DFT results

orthorhombic AcAg₂BS₄ (I222) was studied in HSE06 (remark: doubtful), where its calculated direct band gap equals 1.533 eV. Within HSE06, trigonal Al₃InN₄ (P3m1) ([0001] axis strained uniaxially by +3%) is found to have a calculated direct band gap of 2.247 eV. Within r2SCAN, orthorhombic AlAs₂Ga₂P (Imm2) is found to have a calculated direct band gap of 1.622 eV. Within DD-RSH-CAM, trigonal Br₂ClRb₃ (P3̄m1) (at p = 0.5 GPa) is found to have a calculated direct band gap of 7.939 eV. Within M05-2X, orthorhombic silicon carbide (Pnnm) is found to have a calculated direct band gap of 5.395 eV. As measured, SiC (3C, F-43m) has a smallest direct gap of 6.0 eV (298 K). Within B3PW91, orthorhombic gallium(III) telluride (Imm2) is found to have a calculated direct band gap of 1.456 eV. orthorhombic BaSn₃Te₄ (Cmmm) was studied in PBEsol, where its calculated direct band gap equals 0.324 eV. CsYSeTe (R3m) was studied in r2SCAN, where its calculated direct band gap equals 2.208 eV.